Computed values

* TmCoSi2 in Cmcm: r2SCAN meta-GGA ρ$_a$(300 K) 18 micro-ohm cm, ρ (I ∥ b) at 300 K 67 micro-ohm cm, electrical resistivity along the c axis at 300 K 14 micro-ohm cm
* Ru$_3$Al$_2$B$_2$ in Cmmm: r2SCAN meta-GGA ρ$_a$(300 K) 35 micro-ohm cm, ρ (I ∥ b) at 300 K 81 micro-ohm cm, electrical resistivity along the c axis at 300 K 32 micro-ohm cm
* δ-AuSn: PBEsol with spin–orbit coupling ρ$_a$(300 K) 11 micro-ohm cm, electrical resistivity along the c axis at 300 K 15 micro-ohm cm [measured: resistivity 8 μΩ cm (298 K)]
* Sr$_2$CuGa$_7$ in P$\bar{4}$m2: r2SCAN meta-GGA ρ$_a$(300 K) 25 micro-ohm cm, electrical resistivity along the c axis at 300 K 72 micro-ohm cm
* SrPdSn$_3$ in I4mm: PBEsol with spin–orbit coupling ρ$_a$(300 K) 21 micro-ohm cm, electrical resistivity along the c axis at 300 K 32 micro-ohm cm
* Zr$_6$ON in R32: r2SCAN meta-GGA ρ$_a$(300 K) 140 micro-ohm cm, electrical resistivity along the c axis at 300 K 170 micro-ohm cm
* LaPt$_2$Zn$_2$ in I4/mmm: PBEsol with spin–orbit coupling ρ$_a$(300 K) 23 micro-ohm cm, electrical resistivity along the c axis at 300 K 30 micro-ohm cm
* HfCuSi$_2$ in P4/nmm: r2SCAN meta-GGA ρ$_a$(300 K) 17 micro-ohm cm, electrical resistivity along the c axis at 300 K 31 micro-ohm cm
* Zr$_2$Al$_3$ in Fdd2: r2SCAN meta-GGA ρ$_a$(300 K) 39 micro-ohm cm, ρ (I ∥ b) at 300 K 58 micro-ohm cm, electrical resistivity along the c axis at 300 K 24 micro-ohm cm
* Ni$_3$Pt in I4/mmm: DFT (PBEsol) ρ$_a$(300 K) 3.5 micro-ohm cm, electrical resistivity along the c axis at 300 K 4.0 micro-ohm cm
* Ti$_5$S$_4$ in I4/m: r2SCAN meta-GGA ρ$_a$(300 K) 120 micro-ohm cm, electrical resistivity along the c axis at 300 K 140 micro-ohm cm
* alpha-Ta$_2$C in P$\bar{3}$m1: r2SCAN meta-GGA ρ$_a$(300 K) 15 micro-ohm cm, electrical resistivity along the c axis at 300 K 12 micro-ohm cm [measured: resistivity 49 μΩ cm (293 K)]
* SrNb$_4$O$_6$ in P4/mmm: r2SCAN meta-GGA ρ$_a$(300 K) 27 micro-ohm cm, electrical resistivity along the c axis at 300 K 790 micro-ohm cm
* Hf$_2$NbC$_3$ in P$\bar{3}$m1: r2SCAN meta-GGA ρ$_a$(300 K) 27 micro-ohm cm, electrical resistivity along the c axis at 300 K 26 micro-ohm cm
* YRhZn in Pnma: r2SCAN meta-GGA ρ$_a$(300 K) 28 micro-ohm cm, ρ (I ∥ b) at 300 K 22 micro-ohm cm, electrical resistivity along the c axis at 300 K 52 micro-ohm cm
* HfNiAu in I4mm: r2SCAN meta-GGA ρ$_a$(300 K) 12 micro-ohm cm, electrical resistivity along the c axis at 300 K 18 micro-ohm cm